tetragonal LiCuMgSiS4 (No. 82) / hybrid DFT (HSE06) / computed direct gap E_g^dir: 3.71 eV
trigonal Y2HfN3 (No. 164) / DFT (r2SCAN) / ρ_calc: 8.22 g/cm3 / energy above the convex hull of competing phases: 9 meV atom⁻¹ / cohesive energy E_c: 6.80 eV per atom / DOS at the Fermi level: 0.18 per eV per atom
rhombohedral LiCa3RuO6 (No. 167) / DFT (r2SCAN) / cell volume per atom: 11.9 Å³/atom
tetragonal Hf24Os30Ga11 (No. 87) / DFT (r2SCAN) / cell volume per atom: 16.3 Å³/atom
hexagonal aluminium diboride (No. 191), face: (0 0 1) / r2SCAN+rVV10 / contribution of {0001} to the surface area of the equilibrium crystal shape (ECS): 21 %
La2Ta2C3 (C2/m), (20-1) surface / DFT (r2SCAN) / E_vac − E_F: 2.18 eV
CaZn3Al2 (P6/mmm) / DFT (r2SCAN) / cell volume per atom: 18.1 Å³/atom
tetragonal ordered KMg0.5Zn0.5As (No. 115) / HSE06+D3 / magnetic moment per atom: 0.00 μ_B/atom
rhombohedral Hf3Ti4Nb9Ge8C12 (No. 160) / DFT (r2SCAN) / heat of formation: -0.65 eV per atom
Nb3V (Fm-3m), (100) surface / r2SCAN+rVV10 / γ_surf: 2.70 J m⁻²
orthorhombic NaLaTa2O7 (No. 36) / DFT (r2SCAN) / cell volume per atom: 12.9 Å³/atom
trigonal MnScReO7 (No. 147) / r2SCAN+U+rVV10 / computed direct gap E_g^dir: 2.73 eV / computed band gap including spin-orbit coupling: 2.71 eV
rhombohedral NaBi2FeO6 (No. 146) / r2SCAN+U+rVV10 / ρ_calc: 7.39 g/cm3 / energy above the convex hull of competing phases: 28 meV atom⁻¹
La12Nb3IO28 (Pm) / DFT (r2SCAN) / magnetic moment per atom: 0.00 μ_B/atom
tetragonal NaGa2AlAs2Te2 (No. 115) / r2SCAN+rVV10 / heat of formation: -0.56 eV per atom
trigonal Li4Ca4Si2S5 (No. 164) / DFT (r2SCAN) / modulus of rigidity (G): 42 GPa / elastic modulus: 100 GPa